DFT results

bare monoclinic-phase HfO₂ (001) substrate, surface Hf atom (bonded to 5 O, and to Cl of the adsorbate; 0.8 Å below the adsorbate-free surface's top heavy atom; one of 2 alike) beside reacted SiCl4 (split into Cl3Si (on Hf and O) and Cl (on Hf)), coverage 0.95 per nm²; PBEsol ΔSCF on r²SCAN+rVV10 geometries (remark: its lab check passed, but had no case like this; the surface is metastable, as it has a lower form; includes a rearrangement of the slab; its calibration, in a metal, may not carry over; other products may be lower; less sure for a transition metal in a compound); E_B(Hf 4f7/2) (adsorbate-free surface E_vac = 0, calibrated to one experimental line) 21.60 eV